Calculated properties

With r²SCAN+rVV10, we obtain for (Zn, Hf)-codoped w-AlN with Zn on 8.33% and Hf on 8.33% of cation sites (stress-free, one quasi-random Al40Zn4Hf4N48 cell, single domain) (remark: not checked against measurements) a piezoelectric stress coefficient e33 of 1.76 C/m², a piezoelectric stress coefficient e31 of -0.66 C/m², a piezoelectric stress coefficient e15 of -0.31 C/m² and a piezoelectric stress constant e31,f of a clamped thin film of -1.30 C/m².

With B3LYP-D4/C-PCM, we obtain for the third transition state in the aqueous oxidation of the Al-Sb bond of Al(OH)2(H2O)-SbH2 (a cluster model of AlSb) by H2O2 (3 further explicit waters, etchant at 1 mol/L, multistep oxidation; at this point: Sb-O forms, Al-Sb breaks, O-O breaks and H transfer) an Al–Sb distance to the leaving group of 2.829 Å and a magnitude of the unstable-mode frequency of 452 cm⁻¹.

With r²SCAN on r²SCAN+rVV10 geometries, we obtain for a free-standing Hf0.5Zr0.5O2 slab (parent phase: antipolar orthorhombic Pbca, orientation: (001), cation layers: 6) (indexed on a 10.0 × 5.2 × 5.1 Å cell, Hf and Zr in alternate planes, at -3% biaxial strain, bare) (remark: not checked against measurements) a surface energy σ (mean of both faces, relative to the equally strained crystal) of 1.86 J/m^2, an E − E_bulk(monoclinic P21/c, unstrained) of 629.0 meV per cation, an energy of the equally strained parent crystal relative to the unstrained bulk monoclinic (P21/c) phase of 150.9 meV per cation and a vacuum-level difference ΔE_vac between the two sides (absolute value) of 0.00 eV.

With ωB97M-V//ωB97X-D3(BJ), we obtain for gaseous Ru(EtCp)Et (name: ethyl(ethylcyclopentadienyl)ruthenium) (remark: not checked against measurements) an IE_v of 6.72 eV, an adiabatic ionization energy of 6.39 eV, an EA (vertical) of 0.06 eV, an electron affinity (adiabatic) of 0.42 eV and a vertical detachment energy (VDE) of the anion of 0.57 eV.

With ωB97X-D3(BJ), we obtain for gaseous SiF⁻ (triplet, anion of: fluorosilylidyne radical) a d(Si–F) of 1.697 Å.

Calculations on Sr substituting for Hf at the 180° domain wall on (010) in ferroelectric orthorhombic (Pca2_1) Hf0.5Zr0.5O2 (with the tetragonal pattern reversed and the polar layers in register, which is locally Pbca, cations ordered in planes that alternate along c, charge -2, defect at (0, 0, 0) of the non-polar parent's cell, one defect per 53 Å² of wall, wall moving with oxygen crossing the cation plane) with HSE06 on r²SCAN+rVV10 geometries (remark: not checked against measurements; uncorrected for its images' field, which can attract the wall) yield a migration barrier for the domain-wall step through the defect, easier direction of 0.915 eV, an energy barrier for the DW to step through the point defect, hard direction of motion of 0.981 eV, an overall energy barrier for the domain wall to pass the defect, easier direction of 0.963 eV and an overall migration barrier of the domain wall past the defect in the harder direction of 1.074 eV.

Calculations on the replacement of H2O by Cl⁻ in aqueous [CoCl5(H2O)]²⁻ to form [CoCl6]³⁻ with ωB97M-V/SMD//B3LYP-D4 with no outer waters (remark: this method missed its lab check; the method's mean absolute error on like measurements is 8.1 log units; a closed shell was kept, though an open one is lower; a species may have a lower form) yield a decadic logarithm of the complexation constant at 25 °C of -6.0 and a ΔG° of reaction at 25 °C of 34.4 kJ mol⁻¹.

Calculations on the unimolecular decomposition of the isolated CHF2CF2CHF2 cation to CHF2CF2 + CHF2⁺ (parent molecule: 1,1,2,2,3,3-hexafluoropropane) with ωB97M-V//ωB97X-D3(BJ) (remark: not checked against measurements) yield a dissociation energy at 0 K of 1.14 eV.

With r²SCAN+rVV10, we obtain for Ti-doped tetragonal HfO2 (P42/nmc) with 6.25% of the cation sites substituted (clamped to the polar phase's (001) plane at -2% biaxial strain, in its own lowest orientation, one quasi-random Hf30Ti2O64 cell) (remark: not checked against measurements; the tetragonal cell is distorted, and is tetragonal only on average) a short lattice constant of the pseudocubic cell of 4.899 Å, an intermediate-length cell edge in the pseudocubic setting of 5.118 Å and a longest pseudocubic lattice constant of 5.240 Å.

Calculations on an H atom (neighbours Zn at 1.73 Å (which has 4 O), Zn at 1.75 Å (5 O), Zn at 1.77 Å (4 O); nearest O at 2.39 and 2.41 Å) at interstitial H (charge -1; as H on metal; nearest metals Zn at 1.7 Å, Zn at 1.7 Å, Zn at 1.8 Å, Zn at 2.8 Å and In at 3.2 Å) in amorphous indium-zinc oxide (1:2 In:Zn) with LAK on r²SCAN geometries (remark: such values missed their lab check, which had only other elements; a learned potential made the glass; it may ionize in a larger cell; usually not the lowest form at this charge) yield a C_Q (e²qQ/h) of ²H of -0.032 MHz and a quadrupolar asymmetry parameter η_Q of 0.65.

With rev-vdW-DF2, we obtain for Si(CH3)3(N(C(CH3)(NCH3))(CH3)) in the adsorbed state on the (111) face of Cu a ΔZPE of adsorption of 0.02 eV, a net QTAIM charge on the adsorbate of 0.02 e, a work function shift on adsorption at 1 adsorbate per 1.41 nm² of -1.22 eV and a highest-frequency harmonic mode of the adsorbate of 3081 cm⁻¹.

Calculations on the Hf self-interstitial in baddeleyite-type hafnium dioxide (charge +3, spin 1/2, about C1 symmetry, nucleus: O with 3 Hf at 2.00 to 2.08 Å, 3.98 Å from the atom with the most spin) with PBEsol on HSE06 geometries yield a ¹⁷O isotropic hyperfine coupling constant of -0.53 MHz, an anisotropic ¹⁷O hyperfine coupling constant b (A∥ = a + 2b) of -2.83 MHz, a ¹⁷O nuclear quadrupole coupling e²Qq/h of -1.06 MHz and a Voronoi atomic spin population ρ of 0.021 electrons.

Calculations on the Ir(SiH3)(CO)2⁻ + CO channel of dissociative attachment to Ir(SiH3)(CO)3 in the gas phase with PBE0-D3(BJ)//ωB97X-D3(BJ) (remark: not checked against measurements) yield an E_th (thermochemical, 0 K) of -0.04 eV.

With optB88-vdW//r²SCAN+rVV10, we obtain for tetraisopropoxohafnium adsorbed on Cu2O(100) with 5.6 bridging OH/nm² (model of native copper oxide) (1.43 nm² cell) (remark: not checked against measurements; crowded by its periodic images; includes a rearrangement of the surface) a ΔE_ads for the molecularly adsorbed state (negative = stable) of -1.81 eV.

Calculations on the aqueous conversion of [Cu(C2H5O7P2)(H2O)4]⁻ (distorted square pyramidal, doublet, ligand bound by 1 phosphoryl O, protonated at alcohol O and phosphoryl O) to [Cu(C2H5O7P2)(H2O)3]⁻ (trigonal bipyramidal, doublet, ligand bound by 2 phosphoryl O, protonated at alcohol O and phosphoryl O) (balanced by liquid water; ligand, in any protonation state: 1-hydroxyethane-1,1-diphosphonate) with ωB97M-V/SMD//B3LYP-D4 with no outer waters (remark: not checked against measurements) yield a standard Gibbs free energy change at 25 °C of -14.1 kJ mol⁻¹.

Calculations on Ag/Co(0001) surface alloy with 0.25 ML Ag in the top layer with RPBE (remark: the added element's arrangement is assumed) yield an E_vac − E_F of 4.64 eV.

With LAK + Boltzmann transport with a constant mean free path, we obtain for NaGe6As6 (space group C2/m) (r2SCAN structure, axes b < c < a) (remark: the same calculation in r2SCAN missed its lab check; a component's sign depends on the scattering that is assumed; so anisotropic that a polycrystal's value can lie far from the mean) an ordinary Hall coefficient R_0 in the weak-field limit at 295 K, averaged over directions (negative for electron-like carriers) of -10.2 ×10⁻¹⁰ m³/C.

With r²SCAN-D4//ωB97X-D3(BJ), we obtain for gaseous Mo(cod)⁻ (doublet, anion of: (1,5-cyclooctadiene)molybdenum) (remark: a ground state's spin is unsure) an electronic energy difference E(quartet) − E(doublet) of 0.00 eV.

With r²SCAN+rVV10, we obtain for an SnS-type monolayer of SnTe (at -2% strain along the zigzag axis with the other axis held, uniform polarization reversal at fixed lattice, s is the path length over all atoms) (remark: not checked against measurements) a polar cation displacement in the armchair direction at s = 0.03 Å of 0.16 Å, a polar cation displacement in the armchair direction at s = 0.08 Å of 0.12 Å, a polar cation displacement in the armchair direction at s = 0.11 Å of 0.09 Å, a polar cation displacement in the armchair direction at s = 0.15 Å of 0.05 Å and a polar cation displacement in the armchair direction at s = 0.2 Å of 0.00 Å.

With HSE, we obtain for wurtzite-type Ga0.75Sc0.25N with aluminum substituted on 8.33% of the cation sites (stress-free, one quasi-random Ga32Sc12Al4N48 cell) (remark: not checked against measurements) an open-circuit LA velocity along c, v_L^D of 7.55 km s⁻¹.

With r²SCAN ΔSCF on r²SCAN+rVV10 geometries, we obtain for a C atom (in C2H6N; bonded to 3 H and N; one of 2 alike) of reacted W(NtBu)2(NMe2)2 (split into C10H24N3W (on Ru) and C2H6N (on Ru)) on bare Ru(0001) (coverage 0.63 per nm²) (remark: its lab check passed, but had no case like this; other products may be lower) a C 1s BE (vs. E_F, one-point calibration to experiment) of 285.05 eV.

With r²SCAN+rVV10, we obtain for an antiparallel bilayer of PtSe2 on HfS2 in AbC BaC stacking (sites lettered from the bottom, anions in capitals, strained to a common lattice) (remark: not checked against measurements) a stacking energy ΔE_stack relative to the AbC AcB registry of 14.83 meV per unit cell, a distance from the top atomic plane of the lower layer to the bottom atomic plane of the upper layer of 3.169 Å, a ΔV (top vacuum − bottom vacuum) of -107.3 mV, an ω_shear (rigid layers) of 11.4 cm⁻¹, a rigid-layer breathing mode frequency of 25.8 cm⁻¹ and an interlayer charge transfer (electrons moved from the lower to the upper layer) of 2.66 ×10¹² cm⁻².

With transition-state theory on r²SCAN+rVV10, we obtain for tricarbonyl(trimethylenemethane)ruthenium adsorbed on a full inhibitor layer of pyridine (bound by pyridine → C5H4N* + ½ H2; 4.7 per nm²), less one molecule per cell, on bare W(110) (1.48 nm² cell, gas at 10 Pa) (remark: not checked against measurements; with estimated vibrations) a log10(equilibrium coverage) of the molecularly adsorbed species at 250 °C, as a fraction of sites and with reactions neglected of -6.3.

Calculations on the reaction SiI3CH2CHCH2* → SiI2CH2CHCH2* + I* on Si-terminated PtSi(011) (axes b < a < c) with RPBE//rev-vdW-DF2 (remark: the barrier may be too low, as DFT didn't follow the whole path) yield an activation energy (E_a) relative to the adsorbed reactant state of 0.44 eV and a transition-state level on the energy profile, with the gas-phase reactant as zero of -0.13 eV.